DFT results

Formula  Symmetry  System  Functional  Remark  Result  experiment
BiSb3Te6  Cm  -  rev-vdW-DF2  -  cell volume per atom 33.2 Å³/atom  -
(001) monoclinic RuNiSi2 surface  P2_1  9.1 Å thin film  DFT (PBE)  -  electron work function 4.47 eV  -
(100) tetragonal CaBGeP surface  P4/nmm  6.0 Å thin film  DFT (PBEsol)  -  electron work function 4.10 eV  -
monoclinic Ta7NbC8  C2/m  neutral C vacancy (VC) (site 3 of 4), 32-atom host supercell  DFT (PBE)  -  average DOS within approximately ±0.4 eV of the Fermi level 0.344 states/eV per atom  -
(010) M-YTaO4 surface  C2/c  5.5 Å thin film  DFT (PBE)  -  surface energy σ 1.27 J/m2  -
rhombohedral SiSn  R3m  neutral Si vacancy (VSi) (next to 1 Si and 3 Sn), 32-atom host supercell  PW91  -  average DOS within approximately ±0.4 eV of the Fermi level 0.208 states/eV per atom  -
hexagonal WSeTe  P-6m2  substitutional In on the W site (InW) (next to 6 Se), on 1 of 8 sublattice sites  vdW-DF-C09  doubtful: it includes the strain energy of another functional's geometry  energy of substitution 2.80 eV  -
SnO2  P3221  (0001) surface, 8.5 Å film  DFT (PBE)  -  surface energy σ 0.40 J/m2  -
trigonal InGaAlN3  P3m1  -  DFT (LDA)  -  computed largest gap near E_F 0.557 eV; computed HOMO-LUMO energy gap ΔE_HL 0.557 eV  -
(100) rutile GeO2 surface  -  8.9 Å thin film  hybrid DFT (HSE06)  -  computed energy gap 3.95 eV  bulk GeO2 (rutile, P42/mnm): band gap = 4.68 eV
Nb2WCN2  Amm2  (010) surface, 17.7 Å film  DFT (PBE)  -  nearest-neighbor distance averaged over all atoms 2.186 Å; geometric slab thickness excluding atomic radii 16.08 Å; minimum interatomic distance 2.099 Å  -
(110) zinc-blende SnC surface  F-43m  10.8-Å-thick slab passivated with hydrogen  MS2  -  IP 4.63 eV  -
Ta2Nb2TeSe7  -  sheet  DFT (PBEsol)  -  computed energy gap 0.00 eV  -
C15 HfZn2  Fd-3m  W substituting for Hf, 1 in 8  DFT (r2SCAN)  -  lattice parameter a 7.226 Å; average nearest-neighbor distance at the 16-coordinate dopant site 2.985 Å; change in cell volume per atom -2.012 %  -
tetragonal Hf3C2N  I4/mmm  -  DFT (r2SCAN)  doubtful: it includes the strain energy of another functional's geometry  formation energy -1.51 eV atom⁻¹  -
(110) chalcopyrite AgGaSe2 surface  -  8.6 Å thin film  DFT (PBEsol)  -  EA 4.17 eV  -